DFT results

Calculations on an O atom (bonded to 2 In and 1 Ga; 1.65 Å from the defect) at interstitial H (charge +1; as a hydroxyl; nearest metals Ga at 2.3 Å, Ga at 2.4 Å, In at 2.5 Å, Ga at 3.0 Å and In at 3.0 Å) in amorphous In-Ga oxide (In:Ga = 1:2) with r²SCAN (remark: not checked against measurements; a learned potential made the glass; without the cell's charged background, about 0.2 eV higher per unit of positive charge; with the core hole its sign may differ) yield an initial-state ΔBE(O 1s) vs. the O mean in the defect-free film of -0.34 eV and a change in the atom's initial-state O 1s binding energy on introducing the defect of 0.33 eV.
With HSE06, we obtain for Ir on a lattice site in Si (elemental silicon) (net spin 0 μB at charge +1 and 1 μB at charge 0) (remark: such values missed their lab check) an emission linewidth at 0 K for electron capture by the +1 charge state of 0.11 eV and an emission FWHM at 0 K for hole capture in charge state 0 of 0.11 eV.
With r²SCAN on r²SCAN+rVV10 geometries, we obtain for a C atom (in C4H10AlO3; bonded to 2 H, O and C) of the adsorbed product of the step O-AlEt2* + O3 → O-AlEt(CH2CH2-OOOH)* (earlier: AlEt3 monomer binds at O-H and loses Et as C2H6) on hydroxylated α-Al2O3(0001), with 15.3 bridging OH per nm² (coverage 0.73 per nm²) (remark: the product may have lower forms) a Q_Bader of C (ground state) of 0.38 e, a Bader atomic charge q(C) in the core-hole final state, hole charge counted of -0.65 e and a core-hole-induced increase in the adsorbate's Bader electron count (overestimates CT) of 0.11.
Calculations on ZrCl4 adsorbed on α-quartz SiO2(10-10) with 7.6 vicinal silanols per nm² (coverage 0.76 per nm², intact) with r²SCAN+rVV10 yield a substrate deformation energy E_def,sub of 0.28 eV, an E_def(adsorbate) of 0.41 eV, an interaction energy of the strained adsorbate and surface in the distortion/interaction analysis of -1.71 eV, a non-local van der Waals contribution to the adsorption energy of -0.38 eV, a ΔZPVE upon adsorption of 0.02 eV and a highest harmonic wavenumber of the adsorbate of 404 1/cm.